DFT results

- Zr5As2Te4 (space group R-3m): Ziman's formula (on r²SCAN's electron-phonon coupling, with PBEsol's spin-orbit correction) rise of the phonon-limited resistivity with temperature at 300 K in r2SCAN, with any correction for spin-orbit coupling 0.358 % per K